compound; system; functional; Co-C distance (breaking bond) [Å]; Co-C Mayer bond order (breaking bond); H-Cl distance (breaking bond) [Å]; H-Cl Mayer bond order (breaking bond); Co-Cl distance (forming bond) [Å]; Co-Cl Mayer bond order (forming bond)
transition state of the gas-phase protolysis Co(EtCp)2 + HCl → Co(EtCp)Cl + EtCpH; "quartet path; EtCpH: 1-ethylcyclopentadiene"; ωB97X-D3(BJ); 2.17; 1.24; 1.33; 0.82; 2.89; 0.20